PdAuCuSn$_{2}$ (space group P3m1)
functional: HSE06
bulk modulus K: 101 GPa